Calculated properties

Crystal; Symmetry; Case; Functional; Remark; Result
the gas-phase dissociative electron attachment e⁻ + GeH2(iBu) → GeH2 + iBu⁻; -; -; ωB97M-V//ωB97X-D3(BJ); not checked against measurements; thermochemical threshold energy at 0 K 1.93 eV
amorphous In-Ga-Zn oxide (In:Ga:Zn = 1:2:1); -; "O atom (neighbours Ga at 1.92 Å (which has 4 O), In at 2.23 Å (4 O), In at 2.23 Å (6 O); 3.18 Å from the defect) at an O vacancy holding one H (charge 0; as H on metal; the missing O was bonded to 1 In and 2 Ga; nearest metals In at 1.5 Å, Ga at 1.8 Å, Zn at 2.3 Å, Ga at 2.8 Å and Zn at 3.7 Å)"; LAK on r2SCAN geometries; "not checked against measurements; a learned potential made the glass; this form is never the stable one in HSE06"; "isotropic ¹⁷O hyperfine coupling -40.1 MHz; principal ¹⁷O hyperfine value (smallest in size) -24.3 MHz; principal ¹⁷O hyperfine value (middle in size) -24.9 MHz; principal ¹⁷O hyperfine value (largest in size) -71.0 MHz"
amorphous In-Ga oxide (In:Ga = 1:2); -; "O atom (bonded to 1 In and 2 Ga; 1.74 Å from the defect) at interstitial H (charge -1; as a hydroxyl; nearest metals Ga at 2.3 Å, Ga at 2.6 Å, Ga at 2.7 Å, In at 2.8 Å and Ga at 3.1 Å)"; HSE06 on r2SCAN geometries; "such values missed their lab check; a learned potential made the glass; metals trap two of the electrons, and in HSE06 such forms are almost never as stable as charge +1; includes a lasting rearrangement of the glass"; quadrupole coupling C_Q of ¹⁷O 4.52 MHz
sinoite (N₂OSi₂); -; Al incorporated on the Si sublattice, in the q = -1 charge state; r2SCAN; -; "Bader charge of O (one atom 1.7 Å from the defect's centre) -1.63 e; Bader charge of N (mean over 3 atoms 1.8 Å from the defect's centre) -2.31 e; Bader charge of Si (mean over 5 atoms 3.0 Å from the defect's centre) 3.12 e; Bader charge of Si (mean over 2 atoms 3.1 Å from the defect's centre) 3.12 e; Bader charge of N (mean over 2 atoms 3.2 Å from the defect's centre) -2.31 e; Bader charge of O (one atom 3.4 Å from the defect's centre) -1.64 e"
clean NiAl(110) with adsorbed Mo(CO)₆; -; undissociated, 1.08 molecules/nm²; rev-vdW-DF2; at best metastable, as a reacted form is lower in r2SCAN+rVV10; shortest bond from adsorbate C to surface Ni 1.83 Å
hydroxylated monoclinic HfO2(-111), with 2.3 terminal OH and 2.3 bridging OH per nm²; -; "Hf atom (in HHfI2O; bonded to O and 2 I, and to 3 O of the surface) of the adsorbed product of the step O-HfI3* + H2O → O-HfI2(OH)* + HI (earlier: HfI4 binds at O-H and loses I as HI), coverage 0.76 per nm²"; HSE06 ΔSCF on r2SCAN+rVV10 geometries; "not checked against measurements; the product may have lower forms; less sure for a transition metal in a compound"; core-level Hf 4f7/2 binding-energy shift (relative to Hf bonded to 4 I in gaseous HfI4) -1.44 eV
Si in place of one Al atom 4.4 Å below the Al/Ir-terminated IrAl(110) surface; -; -; rev-vdW-DF2; -; "height of Si above the clean surface's top atoms -4.39 Å; displacement of Si from the lattice site 0.01 Å; distance from Si to the nearest Ir 2.47 Å; Bader charge of Si 1.19 e; largest displacement of a host atom 0.06 Å"
Mn at the coincidence interface of Rh(111) with cubic (3C) SiC(111) terminated by Si; -; one impurity atom per 0.75 nm², near-coincidence match of 4:3 surface cells, in-plane rotation 30°, misfit accommodated by straining SiC 0.7% and 0.7%; r2SCAN; "this method missed its lab check; an idealized interface, with no sites tried inside the SiC; the conductor would break within itself first"; "Rice-Wang change in the work of separation per solute atom (negative if embrittling) (solute on the Rh fracture surface) -0.13 eV; change in the work of separation per area (solute on the Rh fracture surface) -0.03 J/m²"
monoclinic ZrO2; P21/c; Al on Zr's site next to a vacancy of O, charge -1, on the O site with 4 Zr at 2.15 to 2.27 Å; r2SCAN; such values missed their lab check, which had only other elements; "initial-state Zr 3d binding-energy shift from the perfect crystal (mean over 2 atoms 2.7 Å from the defect's centre) -0.70 eV; initial-state Zr 3d binding-energy shift from the perfect crystal (one atom 3.0 Å from the defect's centre) -0.56 eV; initial-state Zr 3d binding-energy shift from the perfect crystal (one atom 3.3 Å from the defect's centre) -0.28 eV; initial-state Zr 3d binding-energy shift from the perfect crystal (one atom 3.5 Å from the defect's centre) -0.20 eV"
clean tungsten (110) surface; -; "reaction Mo(CO)6 → Mo(CO)5* + CO* at a full inhibitor layer of trichloro(propyl)silane (bound by Si(nPr)Cl3 → SiC3H7* + 3 Cl*; 1.3 per nm²), lateral cell area: 1.48 nm²"; r2SCAN+rVV10; "an unconfirmed saddle; the inhibitors move aside, over an unknown barrier"; "reacting Mo-C distance at the transition state 3.16 Å; reacting Mo-W distance at the transition state 3.13 Å; reacting C-W distance at the transition state 2.52 Å"
surface reaction SiF₂CH₃_ads → CH₃_ads + SiF₂_ads over Mo(110); -; -; harmonic transition-state theory on RPBE//rev-vdW-DF2; -; "log10 of the forward rate constant in s⁻¹ (200 °C) 4.6; log10 of the forward rate constant in s⁻¹ (300 °C) 5.9; log10 of the forward rate constant in s⁻¹ (400 °C) 6.9; log10 of the backward rate constant in s⁻¹ (300 °C, per site at unit coverages) 6.0"
fluorite-type CoSi₂; -; Mo incorporated on the Co sublattice; r2SCAN; not checked against measurements; "lowest principal value of the elastic dipole (positive if it expands the crystal) 3.3 eV; middle principal value of the elastic dipole (positive if it expands the crystal) 16.9 eV; highest principal value of the elastic dipole (positive if it expands the crystal) 16.9 eV"
bare Ag(111) substrate; -; ordered monolayer of the thiol C12H26S (R-SH → RS* + ½ H2, R = dodecyl), molecular coverage 5.56 nm⁻², 2 per periodic cell; rev-vdW-DF2; "this kind of calculation missed its lab check; without the metal adatoms that real thiolates bind"; monolayer thickness (from the uncoated surface's top atom to the molecules', not counting H) 16.8 Å
non-crystalline In–Ga–Zn oxide with [In]:[Ga]:[Zn] = 1:3:6; -; "Zn atom (bonded to 4 O; 3.35 Å from the defect) at an O vacancy (charge +2; the missing O was bonded to 1 Ga and 3 Zn; nearest metals Zn at 2.1 Å, Zn at 2.4 Å, Ga at 2.5 Å, Ga at 2.9 Å and Zn at 3.2 Å)"; r2SCAN; "not checked against measurements; a learned potential made the glass; the structure isn't a minimum in HSE06; includes a lasting rearrangement of the glass; without the cell's charged background, about 0.2 eV higher per unit of positive charge; with the core hole its sign may differ"; "initial-state Zn 1s binding-energy shift (relative to its element's mean in the defect-free film) 0.14 eV; initial-state Zn 1s binding-energy shift (relative to the same atom without the defect) -0.23 eV"
P_Se defect in a free-standing 1T-HfSe₂ monolayer; -; -; rev-vdW-DF2; such values missed their lab check; "transition level above valence band (+1/-1) -0.21 eV; transition level below conduction band (+1/-1) 0.78 eV; transition level relative to the vacuum level (+1/-1) -5.91 eV"
an isolated pair of neutral K and Zr atoms; -; lowest electronic state found, classical scattering by the repulsive part of the potential, Zr striking K at rest, by laboratory energy; scalar-relativistic r2SCAN; not checked against measurements; "nuclear stopping cross section (at 333 eV) 599 eV Å²; nuclear stopping cross section (at 1000 eV) 1060 eV Å²; nuclear stopping cross section (at 3333 eV) 1770 eV Å²; nuclear stopping cross section (at 10000 eV) 2550 eV Å²"
Mo(NMe2)4 adsorbed on bare RuO2(110); -; undissociated, 0.85 molecules/nm²; vdW-DF2; "the same calculation in r2SCAN+rVV10 missed its lab check; at best metastable, as a reacted form is lower in r2SCAN+rVV10"; adsorption energy (negative if bound) -3.32 eV
monoclinic GaInO₄Zn; P2/m, #10; complex formed by Mg incorporated on the Zn sublattice and Si incorporated on the Ga sublattice, Ga and Zn ordered in rows, charge +1, C1 symmetry, local vibrational mode: the 3rd highest of 4, mostly of atoms other than the defect's Si; HSE06 at r2SCAN's lattice; its lab check passed, but had no case like this; harmonic wavenumber 816 cm-1
transition structure for the gas-phase insertion reaction between SiH₂I₂ and SiCl₂ to give SiH₂ISiCl₂I; -; singlet PES; ωB97X-D3(BJ); -; "magnitude of the imaginary frequency 178 cm-1; total Hirshfeld charge on the first reactant's atoms 0.05 e"
the reaction Al(N(CH3)2)3F* → Al(N(CH3)2)3* + F* on Al-terminated Al3Ti(110); -; -; rev-vdW-DF2; -; "Al-F distance in the transition state (breaking bond) 2.34 Å; magnitude of the transition state's imaginary frequency (rigid slab) 87 cm-1; net Bader charge on the adsorbate in the transition state -1.59 e; zero-point correction to the forward barrier -0.08 eV"
gas-phase reaction Ge(mmp)2 → Ge(mmp) + mmp; -; mmp: 1-methoxy-2-methyl-2-propoxo; a collision-limit estimate on PBE0-D3(BJ); not checked against measurements; "log10 of an upper bound on the high-pressure rate constant in s⁻¹ (200 °C) -20.2; log10 of an upper bound on the high-pressure rate constant in s⁻¹ (300 °C) -12.9; log10 of an upper bound on the high-pressure rate constant in s⁻¹ (400 °C) -7.7"
amorphous In-Ga-Zn oxide (In:Ga:Zn = 5:1:6); -; Zn atom (bonded to 4 O at 1.93 to 2.13 Å), defect-free, quenched sample 4; r2SCAN; "such values missed their lab check; a learned potential made the glass"; "quadrupole coupling C_Q of ⁶⁷Zn 26.7 MHz; field-gradient asymmetry η 0.28"
perovskite SrTiO₃:Ba (3 Ba_Sr per 4 f.u.); -; lowest arrangement found, (001) film at +1% biaxial strain, space group Pmm2, pseudocubic axes a ≤ b; r2SCAN+rVV10; "not checked against measurements; for one orientation of the dopants; the cell is polar, so this may be a frozen ferroelectric's response; omits the quantum motion that keeps real SrTiO3 non-polar; includes local shifts around the defects"; ionic polarization from formal charges 23.6 μC/cm²
N on O's site in amorphous In-Ga-Zn oxide (In:Ga:Zn = 1:3:2); -; at an O site originally bonded to Ga at 1.86 Å, Ga at 1.89 Å, In at 2.19 Å, Fermi level at the conduction band minimum, against ½N2 and ½O2; HSE06; "a learned potential made the glass; not checked against measurements, and a related check on crystals missed; one site in one model"; formation energy (charge -1) 3.38 eV